Computed values

compound, case, functional, remark, Mo-F distance in the transition state (breaking bond) [Å], magnitude of the transition state's imaginary frequency (rigid slab) [cm-1], net Bader charge on the adsorbate in the transition state [e], zero-point correction to the forward barrier [eV]
elementary step MoF6* → MoF5* + F* on the Si termination of Mo3Si(110) at 7.4 nm⁻² Cl precoverage, surface cell area 1.35 nm², rev-vdW-DF2, "the layer rearranges into a higher form than its reference, and a lower one may exist", 2.92, 23, -1.20, 0.00